Calculated properties

monoclinic Ag4Sb3AsSe4 (Pm) by WC (remark: doubtful: it includes the strain energy of another functional's geometry) => energy relative to the composition-weighted average of AgSbSe and AgAsSe in their Pnma forms -0.699 meV atom⁻¹